## KO8 [F222]
r2SCAN meta-GGA results
cell volume per atom: 15.1 Å^3/atom

## Pd9Al2Mn [P-3m1]
PBEsol+SOC results
magnetic moment: 0.35 Bohr magnetons per atom

## NiPtCo2Cu2 [P4/mmm], (001) in-plane biaxial strain of +1%, no out-of-plane cell relaxation
DFT (PBEsol) results
remark: without LO-TO splitting
highest optical phonon frequency at Γ: 269 1/cm

## Al6Ru3Ti2Hf [Imm2]
PET-MAD-S 1.6 (machine-learned potential) results
Voigt–Reuss–Hill shear modulus: 55.91 GPa
polycrystalline Young's modulus (Hill): 150.5 GPa
ω_max(Γ) of the simulation cell: 393.6 1/cm
mixing energy relative to TiRuAl2 and HfRuAl2 in the F-43m structure: -0.101 meV/atom
isotropic Poisson ratio (VRH): 0.346
isotropic aggregate V_P: 5.875 km s⁻¹

## GaMg3La4 [R-3m], at 1 gigapascals
HSE06 hybrid DFT results
calculated VBM–CBM gap: 0.00 eV

## Li2HgSiS2Se2 [C2]
DFT (PBEsol) results
bulk elastic modulus: 41 GPa

## Al2Ni4TiSc [P4/mmm]
DFT (PBEsol) results
cell volume per atom: 12.9 Å^3/atom

## In2AuAg5 [I4/mmm]
PET-OMAD-S (machine-learned potential) results
Voigt–Reuss–Hill shear modulus: 20.73 GPa
polycrystalline Young's modulus (Hill): 58.06 GPa
single-crystal elastic constant C11: 140.1 GPa
single-crystal elastic constant C12: 68.23 GPa
single-crystal elastic constant C13: 86.59 GPa
single-crystal elastic constant C33: 114.1 GPa